| Compound | Method | Remark | d(C–H) at the transition state for the bond being cleaved [Å] | Imaginary frequency of the transition state (magnitude, rigid slab) [cm⁻¹] | net adsorbate charge at the transition state from Bader analysis [e] | ZPE correction to Ea,fwd [eV] |
|---|---|---|---|---|---|---|
| reaction Rh(CH3CH(CH2)CH3)(CO)2* → Rh(CH3C(CH2)CH3)(CO)2* + H* on Al/Rh-terminated RhAl(110) | rev-vdW-DF2 | the barrier may be too low, as DFT didn't follow the whole path | 1.57 | 619 | -0.86 | -0.13 |